orthorhombic FeS2; GW (G₀W₀@PBE); computed smallest direct gap 0.925 eV
Ni3Cu3Sn2 (space group No. 25); PET-OMat-S (machine-learned potential) (remark: without LO-TO splitting); top optical phonon 233 cm-1